Simulation summary

Ca4AuGa (space group P4/mmm, #123) / HSE06 / formation energy per atom -0.4 eV/atom
AgCdSeF (space group P4/nmm) / SevenNet-0 (machine-learned potential) / formation energy per atom -0.9 eV/atom
Sr3CaO4 (space group Pm-3m, #221) / HSE06 / theoretical Eg 4.8 eV
YHf2N3 (space group I4/mmm, #139) / PBEsol / bulk elastic modulus 242 GPa